compound & symmetry & case & theory & remark & energy of substitution [eV] \\
\hline
Ba2Sn3S8 & C2/m, no. 12 & substitutional arsenic impurity at the sulfur site (AsS) (site 2 of 3), site fraction 1/16 & MACE-MPA-0 (machine-learned potential) & - & 1.67 \\
In3Ga5N8 & Cm, no. 8 & substitutional germanium impurity at the indium site (GeIn) (site 2 of 3), site fraction 1/6 & optB88-vdW & doubtful: it includes the strain energy of another functional's geometry & 0.24 \\
CoSi4 & P3121 & As substituting for Si (site 2 of 3), 1 in 24 & optPBE-vdW & doubtful: it includes the strain energy of another functional's geometry & 0.18 \\
Hf2TiNi4Si4 & Immm, no. 71 & substitutional silver impurity at the nickel site (AgNi), site fraction 1/12 & r2SCAN meta-GGA & - & 2.30 \\
Cs2Ag2TiS4 & P4_2/mcm, no. 132 & substitutional zirconium impurity at the titanium site (ZrTi), site fraction 1/4 & DFT (PBEsol) & - & -0.28 \\
1T-ZrTe2 & - & substitutional strontium impurity at the zirconium site (SrZr), site fraction 1/9 & vdW-DF-cx & doubtful: it includes the strain energy of another functional's geometry & 0.76 \\
Ba2TiSnO6 & Pmm2, no. 25 & substitutional sulfur impurity at the oxygen site (SO) (site 1 of 5), site fraction 1/24 & r²SCAN+rVV10 & - & 3.94 \\
Ti3Ga2O & P4_132, no. 213 & substitutional mercury impurity at the gallium site (HgGa), site fraction 1/8 & r2SCAN meta-GGA & - & 1.22 \\
Ru6GeSi5 & Pmmm & Co substituting for Ru (14-fold site), 1 in 12 & r2SCAN meta-GGA & - & 1.19 \\
H2CdO2 & Cm & Ag substituting for Cd, 1 in 6 & MS-B86bl & doubtful: it includes the strain energy of another functional's geometry & 2.61 \\
TlCuMnSe2 & I-4m2, no. 119 & substitutional bismuth impurity at the manganese site (BiMn), site fraction 1/5 & r2SCAN meta-GGA & not the ground state & 2.46 \\
Na2AcBiSe4 & P2/m, no. 10 & substitutional barium impurity at the actinium site (BaAc), site fraction 1/4 & DFT (PBEsol) & - & 1.99 \\